Te₃Se (P3₁21); r2SCAN+rVV10; shear modulus 15 GPa; elastic modulus (E) 37 GPa
β-NaFeO2-type LiFeO₂; r2SCAN+U; shear modulus 41 GPa; elastic modulus (E) 106 GPa
Ru₃Os₆Ga₃Al₃GeSi₈ (P1̄); DFT-r2SCAN; shear modulus 117 GPa; elastic modulus (E) 297 GPa
Rb4TeO5 (P-1); DFT-r2SCAN; shear modulus 20 GPa; elastic modulus (E) 51 GPa